Computed values

- Ni2AgCuSn4 (P-3m1, no. 164): SevenNet-l3i5 (machine-learned potential) lowest optical phonon frequency at Γ (imaginary shown as negative) 50.79 1/cm
- ordered Be3Cd0.5Hg0.5Se4 (F-43m, no. 216): PBEsol atomic volume 19.6 Å³ per atom
- Rh3Ni3Ru2Al8 (P4/mmm, no. 123): HSE06 theoretical energy band gap 0.00 eV
- ScNbF8 (Amm2, no. 38): HSE06+D3 photon energy at which the absorption coefficient reaches 10 μm⁻¹ 7.269 eV, R at 589 nm 5.117 %, 589 nm refractive index 1.585, 589 nm extinction coefficient 0.000, 193 nm refractive index 1.813, 193 nm extinction coefficient 0.001
- MgVS2 (C2/m, no. 12): r²SCAN theoretical energy band gap 1.20 eV
- Ni2Pt7 (Fmmm, no. 69): HSE06 (remark: doubtful) atomic volume 14.5 Å³ per atom
- Mg2MnCl6 (C2/m, no. 12), spins alternating (010) planes: HSE06 magnetization M 0.00 μ_B/atom
- ordered Ga0.625Al0.375As (R3m, no. 160): r²SCAN hole effective mass (harmonic mean over directions) 0.191 m_e
- Hg6STe5 (P3m1): SCAN+rVV10 ΔEf -0.12 eV/atom
- Ta2VWN4 (P3m1, no. 156), -1.2% biaxial strain in the (0001) plane: r²SCAN strain perpendicular to the (0001) plane 0.536 %
- Pb3ZrTi2O9 (P4/mmm), at 6 GPa: SevenNet-0 (machine-learned potential) atomic volume 12.9 Å³ per atom
- AgNiF4 (P21/c, no. 14), spins parallel: PBEsol+U atomic volume 11.7 Å³ per atom